First-principles data

1. AlH(CH3)2Br on the mixed aluminum/scandium-terminated Al3Sc (111) surface: rev-vdW-DF2 (remark: some starts fell apart, so it may be short-lived) minimum bond length from adsorbed-species aluminum to surface scandium 3.39 Å, minimum bond length from adsorbed-species bromine to surface scandium 2.79 Å, minimum bond length from adsorbed-species hydrogen to surface aluminum 1.89 Å, minimum bond length from adsorbed-species hydrogen to surface scandium 2.10 Å, Al–Br bond length in the adsorbate 2.43 Å, Al–C bond length in the adsorbate 1.96 Å